First-principles data

In2AlP3 (space group I4/mmm) by r²SCAN-L -> cell volume per atom 19.3 Å³/atom